Si [Fd-3m], in biaxial tension in (111), equal strains in the plane, free along its normal; r²SCAN; ΔV/V_0 at 24% biaxial strain: 44.3 %
cubic Mo (molybdenum) [Im3̄m], stretched along [111] with all other stress components relaxed to a constant 2 GPa hydrostatic tension, stress and strain in excess of their hydrostatic values; r²SCAN; dilatation at 1% applied strain in tension: 0.3 %; dilatation at 2.5% applied strain in tension: 0.9 %; dilatation at 5% applied strain in tension: 1.8 %; dilatation at 7.5% applied strain in tension: 2.7 %; dilatation at 10% applied strain in tension: 3.6 %; dilatation at 12.5% applied strain in tension: 4.5 %
HfO2 [P21/c], baddeleyite structure, axes a < b < c, β = 100°, in compression along [001], other stresses relaxed; r²SCAN (remark: past the first instability in r2SCAN); relative volume change at 20% compressive strain: -13.6 %; relative volume change at 22% compressive strain: -14.8 %; relative volume change at 24% compressive strain: -15.8 %; relative volume change at 25% compressive strain: -15.9 %; relative volume change at 25.5% compressive strain: -15.8 %
cubic Ir (iridium) [Fm3̄m], one-dimensional strain normal to (100), laterally clamped; r²SCAN (remark: past the first instability in r2SCAN); dilatation at 12% applied strain in tension: 12.0 %; dilatation at 15% applied strain in tension: 15.0 %; dilatation at 18% applied strain in tension: 18.0 %; dilatation at 21% applied strain in tension: 21.0 %; dilatation at 24% applied strain in tension: 24.0 %; dilatation at 27% applied strain in tension: 27.0 %
cubic InP (indium phosphide) [F4̄3m], [110] tensile deformation with full transverse and shear relaxation; r²SCAN; dilatation at 1% applied strain in tension: 0.4 %; dilatation at 2.5% applied strain in tension: 1.1 %; dilatation at 5% applied strain in tension: 2.0 %; dilatation at 7.5% applied strain in tension: 2.9 %; dilatation at 10% applied strain in tension: 3.7 %; dilatation at 12.5% applied strain in tension: 4.3 %
CoSi2 [Fm-3m], fluorite-type structure, in shear on (001) along [100], other stresses relaxed; r²SCAN (remark: past the first instability in r2SCAN); relative volume change at 28% shear strain: -0.6 %; relative volume change at 29.1% shear strain: -0.6 %; relative volume change at 30.3% shear strain: -0.7 %; relative volume change at 31.5% shear strain: -0.7 %
orthorhombic NiSi (nickel monosilicide) [Pnma], MnP prototype, lattice parameters b < a < c, [010] compression with the remaining stresses relaxed to zero; r²SCAN; relative volume change at 0.8% compressive strain: -0.1 %; relative volume change at 2% compressive strain: -0.2 %; relative volume change at 3% compressive strain: -0.3 %; relative volume change at 4% compressive strain: -0.4 %; relative volume change at 4.5% compressive strain: -0.4 %; relative volume change at 5% compressive strain: -0.4 %
SiC [P63mc], 4H polytype, in shear on (11-22) along [-1-123], other stresses relaxed; r²SCAN; relative volume change at 1.4% shear strain: 0.0 %; relative volume change at 3.5% shear strain: 0.0 %; relative volume change at 7% shear strain: 0.0 %; relative volume change at 10.5% shear strain: 0.0 %; relative volume change at 14% shear strain: -0.1 %; relative volume change at 17.5% shear strain: -0.3 %
Ta [Im-3m], under a constant hydrostatic tension of 2 GPa, in tension along [111], other stresses relaxed, stress and strain counted from the hydrostatic state; r²SCAN (remark: the structure may change to another form before the highest stress); dilatation at 9.4% applied strain in tension: 2.7 %; dilatation at 10% applied strain in tension: 2.7 %; dilatation at 12.5% applied strain in tension: 3.4 %; dilatation at 15% applied strain in tension: 4.4 %; dilatation at 17.5% applied strain in tension: 5.5 %
GaAs [F-43m], in biaxial tension in (100), equal strains in the plane, free along its normal; r²SCAN; ΔV/V_0 at 22% biaxial strain: 8.6 %; ΔV/V_0 at 22.5% biaxial strain: 7.4 %; ΔV/V_0 at 23% biaxial strain: 1.8 %
hexagonal AlN (aluminum nitride) [P6₃mc], WZ, [21̄1̄3] tension, other σ_ij = 0; r²SCAN; dilatation at 26.2% applied strain in tension: 9.0 %
cubic Al (aluminum) [Fm3̄m], [112̄] shear on (111) at fixed hydrostatic p = 8 GPa, other σ_ij relaxed, σ and ε taken with respect to the unsheared state at p; r²SCAN (remark: past the first instability in r2SCAN); relative volume change at 17.5% shear strain: 1.1 %; relative volume change at 21% shear strain: 1.4 %; relative volume change at 24.5% shear strain: 1.6 %
Pd [Fm-3m], in tension along [110], other stresses relaxed; r²SCAN (remark: a lower, probably false magnetic state was set aside; run without spin, though a magnetic state lies lower at the highest stress); dilatation at 12.5% applied strain in tension: 1.3 %
trigonal SiO₂ (silica) [P3₁21], α-quartz phase, (0001) biaxial tension with equal in-plane strains, zero out-of-plane normal stress; r²SCAN (remark: past the peak, where the crystal may have given way; past the first instability in r2SCAN); ΔV/V_0 at 40% biaxial strain: 15.8 %
cubic NbN (niobium nitride) [Fm3̄m], [111] tensile deformation with full transverse and shear relaxation; r²SCAN (remark: in r2SCAN the structure is unstable, or nearly so, even before it's strained); dilatation at 1% applied strain in tension: 0.2 %; dilatation at 2.5% applied strain in tension: 0.5 %; dilatation at 5% applied strain in tension: 1.1 %; dilatation at 7.5% applied strain in tension: 1.6 %; dilatation at 10% applied strain in tension: 2.1 %; dilatation at 12.5% applied strain in tension: 2.4 %
ZrB2 [P6/mmm], AlB2-type structure, in shear on (10-11) along [-12-10], other stresses relaxed; r²SCAN; relative volume change at 21% shear strain: 4.0 %; relative volume change at 24.5% shear strain: 5.4 %; relative volume change at 26.9% shear strain: 6.4 %; relative volume change at 28% shear strain: 6.6 %; relative volume change at 28.9% shear strain: 6.7 %; relative volume change at 29.3% shear strain: 6.8 %
Rh [Fm-3m], in biaxial tension in (110), equal strains in the plane, free along its normal; r²SCAN (remark: run without spin, though a magnetic state lies lower at the highest stress; past the first instability in r2SCAN); ΔV/V_0 at 10% biaxial strain: 15.7 %; ΔV/V_0 at 12% biaxial strain: 19.0 %; ΔV/V_0 at 14% biaxial strain: 22.1 %; ΔV/V_0 at 16% biaxial strain: 25.1 %; ΔV/V_0 at 18% biaxial strain: 27.8 %
monoclinic Ga₂O₃ (gallium oxide) [C2/m], β-Ga2O3 structure, b < c < a, β = 104°, (100)[010] shear, other stress components relaxed; r²SCAN (remark: past the first instability in r2SCAN); relative volume change at 15.8% shear strain: 0.6 %
cubic BAs (boron arsenide) [F4̄3m], fully relaxed (111)[112̄] shear deformation; r²SCAN; relative volume change at 1.4% shear strain: 0.0 %; relative volume change at 3.5% shear strain: 0.0 %; relative volume change at 7% shear strain: 0.0 %; relative volume change at 10.5% shear strain: 0.1 %; relative volume change at 14% shear strain: 0.1 %; relative volume change at 17.5% shear strain: 0.0 %
cubic NiAl (nickel monoaluminide) [Pm3̄m], pulled along [111] under a steady isostatic pressure of 8 GPa, otherwise free to deform, stress and strain zeroed after pressurization; r²SCAN (remark: past the first instability in r2SCAN); dilatation at 15% applied strain in tension: 8.0 %; dilatation at 17.5% applied strain in tension: 9.1 %; dilatation at 20% applied strain in tension: 10.3 %; dilatation at 22.5% applied strain in tension: 11.4 %; dilatation at 25% applied strain in tension: 12.6 %; dilatation at 27.5% applied strain in tension: 13.7 %
cubic Cu (copper) [Fm3̄m], under negative hydrostatic pressure; r²SCAN; volumetric strain at 12% mean normal strain: 40.5 %; volumetric strain at 14% mean normal strain: 48.2 %; volumetric strain at 16% mean normal strain: 56.1 %; volumetric strain at 18% mean normal strain: 64.3 %
cubic C (carbon) [Fd3̄m], [210] tensile deformation with full transverse and shear relaxation; r²SCAN (remark: past the first instability in r2SCAN); dilatation at 20% applied strain in tension: 18.1 %; dilatation at 22.5% applied strain in tension: 20.5 %; dilatation at 25% applied strain in tension: 22.8 %; dilatation at 27.5% applied strain in tension: 25.1 %; dilatation at 30% applied strain in tension: 27.3 %
W [Im-3m], in biaxial tension in (111), equal strains in the plane, free along its normal; r²SCAN (remark: past the first instability in r2SCAN); ΔV/V_0 at 24% biaxial strain: 38.9 %
Ge (germanium) [Fd3̄m], ordered alloy formed by replacing 1 out of every 16 Ge atoms with Pb, cell formula Ge₁₅Pb, SG F4̄3m, charge 0, tensile axis [111], other σ_ij = 0; r²SCAN; dilatation at 15% applied strain in tension: 11.4 %; dilatation at 16.5% applied strain in tension: 12.4 %; dilatation at 17.5% applied strain in tension: 13.1 %; dilatation at 18.8% applied strain in tension: 14.2 %; dilatation at 20% applied strain in tension: 14.6 %
Al2O3 [R-3c], corundum-type structure, in tension along [10-11], other stresses relaxed; r²SCAN; dilatation at 13.9% applied strain in tension: 9.3 %; dilatation at 15% applied strain in tension: 10.2 %; dilatation at 16.2% applied strain in tension: 11.4 %; dilatation at 17.5% applied strain in tension: 12.6 %
cubic TiN (titanium nitride) [Fm3̄m], [11̄0] shear on (110) at fixed hydrostatic p = 8 GPa, other σ_ij relaxed, σ and ε taken with respect to the unsheared state at p; r²SCAN; relative volume change at 1.4% shear strain: 0.0 %; relative volume change at 3.5% shear strain: 0.2 %; relative volume change at 7% shear strain: 0.8 %; relative volume change at 10.5% shear strain: 1.7 %
cubic RuAl (ruthenium aluminide) [Pm3̄m], [111] tensile deformation with full transverse and shear relaxation; r²SCAN (remark: run without spin, though a magnetic state lies lower at the highest stress; past the first instability in r2SCAN); dilatation at 15% applied strain in tension: 6.8 %; dilatation at 17.5% applied strain in tension: 7.7 %; dilatation at 20% applied strain in tension: 8.6 %; dilatation at 22.5% applied strain in tension: 9.4 %; dilatation at 25% applied strain in tension: 10.3 %; dilatation at 27.5% applied strain in tension: 11.2 %
cubic Au (gold) [Fm3̄m], fully relaxed (110)[001] shear deformation; r²SCAN (remark: past the first instability in r2SCAN); relative volume change at 10.5% shear strain: 0.8 %; relative volume change at 12.2% shear strain: 1.1 %; relative volume change at 14% shear strain: 1.4 %; relative volume change at 15.8% shear strain: 1.8 %; relative volume change at 17.5% shear strain: 2.1 %
cubic Ni (nickel) [Fm3̄m], [110] tensile deformation with full transverse and shear relaxation; PBEsol; dilatation at 1% applied strain in tension: 0.5 %; dilatation at 2.5% applied strain in tension: 1.0 %; dilatation at 5% applied strain in tension: 1.8 %; dilatation at 6.2% applied strain in tension: 2.1 %; dilatation at 7.5% applied strain in tension: 2.3 %; dilatation at 8.5% applied strain in tension: 2.4 %
hexagonal Ru (ruthenium) [P6₃/mmc], biaxial tension, ε_xx = ε_yy, σ_zz = 0, z ⊥ (101̄0); r²SCAN (remark: past the first instability in r2SCAN); ΔV/V_0 at 6% biaxial strain: 8.6 %; ΔV/V_0 at 8% biaxial strain: 11.5 %; ΔV/V_0 at 10% biaxial strain: 14.3 %; ΔV/V_0 at 12% biaxial strain: 17.0 %; ΔV/V_0 at 13% biaxial strain: 18.1 %; ΔV/V_0 at 14% biaxial strain: 19.1 %
cubic Nb (niobium) [Im3̄m], fully relaxed (110)[11̄1] shear deformation; r²SCAN (remark: the structure may change to another form before the highest stress); relative volume change at 2.4% shear strain: 0.0 %; relative volume change at 3.5% shear strain: 0.1 %; relative volume change at 5.2% shear strain: 0.1 %; relative volume change at 7% shear strain: 0.1 %; relative volume change at 10.5% shear strain: 0.3 %; relative volume change at 14% shear strain: 0.5 %
AuAl2 [Fm-3m], fluorite-type structure, in tension along [100], other stresses relaxed; r²SCAN; dilatation at 15% applied strain in tension: 3.4 %